Simulation summary

crystal; theory; remark; thermodynamic threshold energy at 0 K [eV]
gas-phase dissociative ionization e⁻ + AsMe2(NEtMe) → AsMe2 + NEtMe⁺ (rearranged) + 2 e⁻; CCSD(T)//ωB97X-D3(BJ); not checked against measurements; 7.70
gas-phase ion-pair formation e⁻ + Hf(OMe)4(OMe2) → Hf(OMe)3(OMe2)⁺ + OCH3⁻ + e⁻; PBE0-D3(BJ)//ωB97X-D3(BJ); not checked against measurements; 7.59
gas-phase dissociative ionization e⁻ + SbH2(OSiMe3) → SbH(OSiMe3)⁺ + H + 2 e⁻; CCSD(T)//ωB97X-D3(BJ); not checked against measurements; 10.22
gas-phase dissociative electron attachment e⁻ + La(NH2)(NEtMe)2 → La(NH2)(NEtMe)⁻ + NEtMe; PBE0-D3(BJ)//ωB97X-D3(BJ); not checked against measurements; 2.76
gas-phase ion-pair formation e⁻ + LaPhCl2 → LaCl2⁺ + Ph⁻ + e⁻; r2SCAN-D4//ωB97X-D3(BJ); not checked against measurements; 8.21